{"compound": "Hg2ZnS3", "space_group": "I-4m2", "method": "PBEsol", "lowest optical phonon at the zone centre (negative if imaginary) [cm⁻¹]": 23.70}
{"compound": "Ti3Nb3Al2C4", "space_group": "P3m1", "method": "PET-OMAD-S (machine-learned potential)", "lowest optical phonon at the zone centre (negative if imaginary) [cm⁻¹]": 69.02}
{"compound": "C6Ta5Zr", "space_group": "P2/m, No. 10", "method": "PET-OMAD-S (machine-learned potential)", "lowest optical phonon at the zone centre (negative if imaginary) [cm⁻¹]": 94.42}
{"compound": "ordered Al0.5Ga0.5Sb", "space_group": "P-4m2, No. 115", "method": "PET-OMAD-S (machine-learned potential)", "lowest optical phonon at the zone centre (negative if imaginary) [cm⁻¹]": 59.85}